At the MACE-MPA-0 (machine-learned potential) level, a substitutional Zn impurity at the Pt site in tetragonal Pt2NiGa (space group P4/mmm) (1 in 16) shows a substitutional energy of 0.1 eV.

According to DFT (PBEsol), a substitutional Bi impurity at the Te site in cubic Au3NbTe4 (space group P-43m) (1 in 16) (remark: doubtful) has a substitutional energy of 1.1 eV.

According to r2SCAN+rVV10, a substitutional Y impurity at the Lu site in pyrochlore Lu2Sn2O7 (1 in 8) (remark: doubtful: it includes the strain energy of another functional's geometry) has a substitutional energy of -0.3 eV.

According to r2SCAN meta-GGA, a substitutional Si impurity at the N site (next to 3 In and 1 Sc) in trigonal Sc2In3AlN6 (space group P31m) (1 in 18) has a substitutional energy of 4.8 eV.

According to vdW-DF, a substitutional Sn impurity at the As site (site 1 of 2) in hexagonal In3As2Sb (space group P63mc) (1 in 12) (remark: doubtful: it includes the strain energy of another functional's geometry) has a substitutional energy of 1.0 eV.

At the r2SCAN+rVV10 level, Nb substituting for Mo (site 1 of 3) in Mo2STe3 (space group P-6m2) (1 in 12) shows a substitutional energy of -1.6 eV.

At the TPSS level, a substitutional Ba impurity at the Sr site in tetragonal SrTiO3 (space group I4/mcm) (1 in 8) (remark: doubtful: it includes the strain energy of another functional's geometry) shows a substitutional energy of 0.2 eV.

At the HSE06 hybrid DFT level, a substitutional Ir impurity at the W site in tetragonal WO3 (space group P-421m) (1 in 8) (remark: doubtful: it includes the strain energy of another functional's geometry) shows a substitutional energy of 8.0 eV.